Calculated properties

When t-phase HfO₂ (space group P42/nmc) with 6.25 cation% Sr and 6.25 cation% W (stress-free, one quasi-random Hf28Sr2W2O64 cell) is calculated with HSE06 (remark: not checked against measurements; the tetragonal cell is distorted, and is tetragonal only on average), the direction-averaged optical permittivity is 4.43. We ran HSE06 on (Al,Ti):Hf₀.₅Zr₀.₅O₂, tetragonal P42/nmc, 6.25% Al plus 3.12% Ti cation-site substitution with compensating vacancies on 1.56% of O sites (stress-free, one quasi-random Zr15Hf14Al2TiO63 cell) (remark: not checked against measurements; the tetragonal cell is distorted, and is tetragonal only on average) and found that its direction-averaged optical permittivity is 4.48. When Tb-substituted polar orthorhombic ZrO₂ with Tb on 18.8% of cation sites and 4.69% of the O sites vacant to compensate it (stress-free, one quasi-random Zr26Tb6O61 cell) is calculated with PBEsol (remark: not checked against measurements; the polar phase is strongly distorted; a more distorted form of the stress-free polar phase is lower), the direction-averaged optical permittivity is 5.26. When polar orthorhombic (Pca21) Hf₀.₅Zr₀.₅O₂ with Al on 9.38% of the cation sites and V on 9.38% of the cation sites (stress-free, one quasi-random Hf13Zr13Al3V3O64 cell) is calculated with LDA (remark: not checked against measurements), the direction-averaged optical permittivity is 5.65. We ran r2SCAN+rVV10 on the P21/c monoclinic phase of Hf₀.₅Zr₀.₅O₂ with Sc dopants on 9.38% of cation sites and V co-dopants on 9.38% (stress-free, one quasi-random Hf13Zr13Sc3V3O64 cell) (remark: not checked against measurements) and found that its direction-averaged optical permittivity is 5.03. When t-phase Hf₀.₅Zr₀.₅O₂ (space group P42/nmc) with 6.25 cation% Sr and 6.25 cation% W (stress-free, one quasi-random Hf14Zr14Sr2W2O64 cell) is calculated with r2SCAN (remark: not checked against measurements; the tetragonal cell is distorted, and is tetragonal only on average), the direction-averaged optical permittivity is 4.86. When monoclinic (P21/c) Hf0.5Zr0.5O2 with Pr on 6.25% of the cation sites and compensating vacancies on 1.56% of the O sites (stress-free, one quasi-random Hf15Zr15Pr2O63 cell) is calculated with PBEsol (remark: not checked against measurements), the direction-averaged optical permittivity is 5.07. When polar orthorhombic (Pca21) HfO₂ with Mg on 6.25% of the cation sites and Mo on 6.25% of the cation sites (stress-free, one quasi-random Hf28Mg2Mo2O64 cell) is calculated with r2SCAN (remark: not checked against measurements), the direction-averaged optical permittivity is 4.89. When t-phase Hf₀.₅Zr₀.₅O₂ (space group P42/nmc) with 6.25 cation% Ba and 6.25 cation% W (stress-free, one quasi-random Hf14Zr14Ba2W2O64 cell) is calculated with PBEsol (remark: not checked against measurements; the tetragonal cell is distorted, and is tetragonal only on average), the direction-averaged optical permittivity is 5.40. We ran PBEsol on aluminum-doped tetragonal ZrO₂ (space group P42/nmc) with Al on 12.5% of its cation sites and compensating vacancies on 3.12% of its O sites (clamped to the polar phase's (111) plane at +2% biaxial strain, in its own lowest orientation, one quasi-random Zr28Al4O62 cell) (remark: not checked against measurements; the tetragonal cell is distorted, and is tetragonal only on average) and found that its direction-averaged optical permittivity is 5.19. We ran PBEsol on polar orthorhombic (Pca21) HfO₂ with Sc on 3.12% of the cation sites and P on 3.12% of the cation sites (stress-free, one quasi-random Hf30ScPO64 cell) (remark: not checked against measurements) and found that its direction-averaged optical permittivity is 5.06. When N,H-codoped monoclinic ZrO₂ (P21/c) with N on 1.56% and H on 1.56% of anion sites (stress-free, Zr32O62NH cell) is calculated with r2SCAN (remark: not checked against measurements), the direction-averaged optical permittivity is 4.91. When polar orthorhombic (Pca21) HfO2 with Mg on 3.12% of the cation sites and W on 3.12% of the cation sites (stress-free, one quasi-random Hf30MgWO64 cell) is calculated with r2SCAN+rVV10 (remark: not checked against measurements), the direction-averaged optical permittivity is 4.78. When P21/c ZrO₂ co-doped with 6.25% Y on the cation sublattice and 3.12% Cl on the anion sublattice (stress-free, one quasi-random Zr30Y2O62Cl2 cell) is calculated with LDA (remark: not checked against measurements), the direction-averaged optical permittivity is 5.33.